Task: estimate the r2SCAN+rVV10 result for the band of the antisymmetric Mo-Cl stretch of Cl bonded to Mo (the lower in wavenumber of 2 such; one mode per cell) at the reacting site before the step O-MoCl4* + AlMe3 → O-MoMeCl3* + AlMe2Cl (earlier: MoCl5 binds at O-H and loses Cl as HCl) on α-cristobalite SiO2(101) with 4.9 single silanols per nm² (1.6 nm² cell).
Answer: average interatomic distance in the bonds that stretch 2.293 Å and Cartesian IFC between the bonded atoms in the bond direction 11.0 eV/Å²